At the B3LYP level, Ba3AsPO2Se6 (P3m1) (remark: doubtful: the cell and its end members may not have kept one structure) shows an alloy formation enthalpy from the P-3m1 parent compounds Ba3P2O2Se6 and Ba3As2O2Se6 of 1.687 meV per atom.